According to PBE+D3, a Pb-for-Al substitution (site 1 of 3) in monoclinic Al₄Cu₃LiO₈ (space group C2) (1 of 8 replaced) (remark: doubtful: it includes the strain energy of another functional's geometry) has a substitutional energy of 5.40 eV. At the MACE-MPA-0 (machine-learned potential) level, a Hg-for-Cu substitution (site 1 of 2) in famatinite-type AsCu₃Se₄ (1 of 12 replaced) shows a substitutional energy of 0.27 eV. According to PBE, a Zr-for-La substitution in trigonal Au₅La₂Pd₅ (space group P-3m1) (1 of 6 replaced) has a substitutional energy of 1.84 eV. At the r2SCAN level, an I-for-Te substitution (site 1 of 2) in orthorhombic ordered Y₂Se₀.₅S₀.₅Te₂ (space group Imm2) (1 of 12 replaced) shows a substitutional energy of 0.31 eV. At the MACE-MPA-0+D3(BJ) (machine-learned potential) level, Y substituting for Sr in SrH4O3 (space group Pmc21) (1 in 4) shows a substitutional energy of -0.89 eV. According to PBE, Ge substituting for N (site 2 of 2) in β-Si3N4 (space group P63/m) (1 in 16) has a substitutional energy of 7.53 eV. According to AM05, In substituting for Cd in D019 MgCd3 (space group P63/mmc) (1 in 18) (remark: doubtful: it includes the strain energy of another functional's geometry) has a substitutional energy of 0.14 eV. According to LDA, a Cr-for-W substitution in hexagonal C₂SiW (space group P6₃mc) (1 of 8 replaced) (remark: doubtful: it includes the strain energy of another functional's geometry) has a substitutional energy of 0.14 eV. According to PBE, Ge substituting for Al in Heusler VMn2Al (space group Fm-3m) (1 in 8) (remark: doubtful) has a substitutional energy of 0.11 eV. According to LDA, a Cl-for-Se substitution in trigonal ordered WS₁.₅Se₀.₅ (space group P3m1) (1 of 4 replaced) (remark: doubtful: it includes the strain energy of another functional's geometry) has a substitutional energy of 0.66 eV. At the PW91 level, a S-for-N substitution (site 4 of 4) in rhombohedral Al₅N₆Sc (space group R3) (1 of 12 replaced) (remark: doubtful: it includes the strain energy of another functional's geometry) shows a substitutional energy of 2.65 eV. At the r2SCAN level, a Si-for-P substitution in cubic In₄N₃P (space group P-43m) (1 of 4 replaced) shows a substitutional energy of 2.70 eV. At the PBE+D3(BJ) level, an As-for-Se substitution in hexagonal SSeW (space group P-6m2) (1 of 8 replaced) shows a substitutional energy of 1.61 eV. According to r2SCAN+rVV10, Sn substituting for In in CuInSe2 (space group P-4m2) (1 in 8) (remark: doubtful: it includes the strain energy of another functional's geometry) has a substitutional energy of 1.35 eV. According to SevenNet-l3i5 (machine-learned potential), a B-for-C substitution (site 1 of 5) in trigonal silicon carbide (SiC) (space group P3m1) (1 of 20 replaced) has a substitutional energy of 1.71 eV. According to PET-MAD-S 1.6 (machine-learned potential), Ge substituting for P in In4AsP3 (space group P-43m) (1 in 12) has a substitutional energy of 1.44 eV. According to PET-OMat-S (machine-learned potential), Cd substituting for Tl in NaTlIn2C2 (space group P-6m2) (1 in 4) has a substitutional energy of 0.41 eV. At the PBE+D3(BJ) level, V substituting for W in NbWSe4 (space group P-3m1) (1 in 6) shows a substitutional energy of -0.25 eV. At the PBE+D3(BJ) level, an As-for-S substitution (site 5 of 6) in monoclinic ordered Sb₂S₁.₅Se₁.₅ (space group Pm) (1 of 12 replaced) shows a substitutional energy of 1.50 eV. According to LDA, Zr substituting for Ti in TiCuAl4 (space group P4/nmm) (1 in 4) (remark: doubtful: it includes the strain energy of another functional's geometry) has a substitutional energy of -0.18 eV. At the PET-MAD-S 1.6 (machine-learned potential) level, an Al-for-Mg substitution in tetragonal Ga₂MgSc₂ (space group P4/mbm) (1 of 6 replaced) shows a substitutional energy of -0.36 eV. At the PBEsol level, a Zn-for-In substitution (site 1 of 3) in rhombohedral Au₂In₃Sb (space group R3m) (1 of 12 replaced) shows a substitutional energy of 0.23 eV. According to PBEsol, a P-for-Sb substitution in zincblende gallium antimonide (space group F-43m) (1 of 16 replaced) (remark: doubtful) has a substitutional energy of -0.25 eV. According to WC, a Bi-for-Ru substitution in orthorhombic ruthenium ditelluride (1 of 8 replaced) (remark: doubtful: it includes the strain energy of another functional's geometry) has a substitutional energy of 2.65 eV.